Simulation summary

1. bilayer with SnSe2 below and SnSSe above, AbC CaB stacking, SnSSe layered S-Sn-Se from the bottom, sites lettered from the bottom, anions in capitals, strained to a common lattice: r²SCAN+rVV10 (remark: not checked against measurements) energy relative to AbC AbC stacking 84.22 meV per unit cell, interlayer spacing between the facing atomic planes 3.816 Å, electrostatic potential step (vacuum above minus below) 312.2 mV
2. Cl-adsorbed Ir(100) (θ = 13.6 Cl/nm², initially adsorbate-free surface), 1.18 nm² cell: RPBE//r²SCAN+rVV10 (remark: a rebuilt layer, which a real surface needn't reach; r2SCAN+rVV10 missed its lab check on level shifts) work function 6.23 eV, change in work function from the unmodified surface 0.83 eV
3. the third transition state in the aqueous cleavage of the Si-Ge bond of Si(GeH3)2(OH)-GeH3 (a cluster model of SiGe) by F⁻ with NH4⁺, 3 further explicit waters, etchant at 1 mol/L, its parts already together, associative path; at this point: H transfer: B3LYP-D4/C-PCM Si-Ge distance (bond to the leaving group) 4.150 Å, magnitude of the imaginary frequency 1171 cm-1
4. a bilayer of α-In2Se3-type In2S3 (fourfold side up) on α-In2Se3-type In2S3 (fourfold side down) in AbBcA AcBbA stacking, under a vertical pressure of 1 GPa, sites lettered from the bottom, anions in capitals: HSE06-D3(BJ) on r²SCAN+rVV10 geometries (remark: not checked against measurements; a layer's own planes slip at some shifts, so it may keep its form only by symmetry; sensitive to the layer spacing, which this method didn't relax) energy (enthalpy) relative to AbBcA BaCcB stacking 200.82 meV per unit cell
5. zinc-blende InP (space group F-43m), H_i-Se_P pair, charge 0, C3v symmetry, local vibrational mode: the highest of 2 found about its light atoms, mainly a stretch of In-H: DFT-r2SCAN share of the mode's kinetic energy (on the defect's H) 0.99, angle of the motion from a ⟨111⟩ direction (for the defect's H) 0 degrees
6. MgO (space group Fm-3m), B on Mg's site next to Li on Mg's site, charge +1, spin 1/2, about Cs symmetry, nucleus: O with 5 Mg at 2.13 to 2.20 Å, with the most spin: r²SCAN on HSE06 geometries (remark: HSE06, which gave the structure, may spread the hole too far; in a test radical the isotropic part was over 25% off the all-electron value) isotropic ¹⁷O hyperfine coupling a -64.9 MHz, axial ¹⁷O hyperfine coupling b (A∥ = a + 2b) -82.5 MHz
7. Rh deposition on an Rh(100) substrate by thermal ALD with sequential exposures to Rh(CH2CHCH2)3 and then HCOOH, doses: 10 Pa for 2 s then 100 Pa for 10 s, with 5 s purges: a mean-field microkinetic model on r²SCAN+rVV10//rev-vdW-DF2 (worse than guessing on published processes) (remark: this model missed its lab check; the precursor already loosens a ligand as it lands; the model has no sink for the precursor's carbon, so any that stays limits growth; saturation is unsure, as dense layers rebuild the surface; no growth of Rh, with solid C favoured; that may be false, as this functional puts deposition too far uphill) net Rh growth per cycle (100 °C) 0.00 atoms/nm², net Rh growth per cycle (200 °C) 0.00 atoms/nm², net Rh growth per cycle (300 °C) 0.035 atoms/nm²
8. clean (0001) surface of ruthenium, band of the bend of CH bonded to two C, Pt and Ru (mixed with the C-C stretch of CH bonded to two C, Pt and Ru; the 5th highest in wavenumber of 8 such; 2 modes per cell) at the reacting site after the step Pt(MeCp)Me3 → C9H15Pt* + H* (Pt(MeCp)Me3 dissociates at a C-H bond of the ring's methyl), 1.0 nm² cell: r²SCAN+rVV10 (remark: such values missed their lab check in r2SCAN+rVV10; the product may have lower forms) harmonic wavenumber (intensity-weighted mean) 1021 cm-1
9. amorphous Ga-Zn-O with Ga:Zn = 1:5, Zn atom (bonded to 4 O; 3.42 Å from the defect) at interstitial H (charge -1; as H on metal; nearest metals Zn at 1.5 Å, Zn at 2.0 Å, Zn at 2.7 Å, Zn at 2.8 Å and Zn at 3.0 Å): DFT-r2SCAN (remark: such values missed their lab check; a learned potential made the glass; usually not the lowest form at this charge; the sign means little, as η is near 1) quadrupole coupling C_Q of ⁶⁷Zn -20.9 MHz, field-gradient asymmetry η 0.96
10. α-cristobalite SiO2(101) with a single-silanol density of 4.9 nm⁻², band of the C-H stretch of CH3 bonded to C (mixed with the antisymmetric C-H stretch of CH2 bonded to C and Zn; one mode per cell) at the reacting site after the step Hf-O-H* + ZnEt2 → Hf-O-ZnEt* + C2H6 (earlier: HfCl4 binds at O-H and loses Cl as HCl, then H2O replaces the grafted group's Cl with OH, releasing HCl (three times)), 1.6 nm² cell: DFT-PBEsol (remark: such values missed their lab check in r2SCAN+rVV10; another conformer than in r2SCAN+rVV10; the product may have lower forms) harmonic wavenumber 3002 cm-1
11. amorphous In-Ga-O with In:Ga = 3:1, O atom (neighbours Ga at 1.88 Å (which has 3 O), In at 2.20 Å (6 O), In at 2.20 Å (5 O), In at 2.26 Å (6 O); 3.41 Å from the defect) at an O vacancy holding one H (charge -1; as H on metal; the missing O was bonded to 3 In and 1 Ga; nearest metals Ga at 1.7 Å, In at 1.9 Å, In at 2.4 Å, In at 2.5 Å and In at 3.6 Å): HSE06 on r²SCAN geometries (remark: such values missed their lab check; a learned potential made the glass; it may ionize in a larger cell; metals trap two of the electrons, and in HSE06 such forms are almost never as stable as charge +1) quadrupole coupling C_Q of ¹⁷O -1.77 MHz, field-gradient asymmetry η 0.66
12. H_i defect in amorphous In-Sn-Zn oxide, cation ratio In:Sn:Zn = 4:1:1, 150-atom sample no. 5: DFT-r2SCAN (remark: a learned potential made the glass; the activation energy is too high, to judge by measurements on In-Ga-Zn oxides) long-range migration barrier from the deepest site (charge +1) 1.36 eV